DFT results

According to B3LYP-D4/C-PCM, the seventh intermediate in the aqueous cleavage of the Si-N bond of SiF2-NH in the ring SiF2NH(SiH2NH)2 (a cluster model of silicon nitride) by water (helped by H3PO4) (3 further explicit waters, etchant at 1 mol/L, associative path; at this point: adduct) has a Si–N distance to the leaving group of 1.867 Å, an interatomic distance between Si and O in the new bond of 1.659 Å and a ∠(new bond, bond to LG) of 117 °.
According to ωB97X-D3(BJ), the silylation channel of the gas-phase SiH₃N(CH₃)₂ + Si₂Cl₆ reaction leading to SiH₃SiCl₃ + SiCl₃N(CH₃)₂ has a distance between the Si and N atoms of the reacting bond in the first reactant of 1.72 Å, a BO_Mayer(Si–N) of the reacting bond in reactant 1 of 1.11, a q_Hirshfeld(Si) in the first reactant of 0.34 e, a d(Si–Si) of the reacting bond in the second reactant of 2.31 Å, an order of the reacting silicon-silicon bond in the second reactant from Mayer analysis of 0.90 and a Hirshfeld charge q(Si) at the reaction centre of the second reactant of 0.24 e.
According to ωB97X-D3(BJ), the gas-phase protolysis SiH2ClNH2 + NH3 → SiH2(NH2)2 + HCl has a length of the newly formed Si–N bond in the first product of 1.71 Å, a BO_Mayer(Si–N) of the new bond in product 1 of 1.17, a Hirshfeld charge of Si in the first product of 0.39 e, a new H–Cl bond length in the second product of 1.28 Å and a Mayer bond order of the second product's new hydrogen–chlorine bond of 0.99.
According to B3LYP-D4/C-PCM, intermediate II of the aqueous-phase, NH₃-assisted hydrolysis of Si–N in Si(CH₂SiH₃)(OH)₂–NHSiH₃ (SiCN cluster) (3 further explicit waters, etchant at 1 mol/L, associative path; at this point: adduct) has a Si–N distance to the leaving group of 2.171 Å.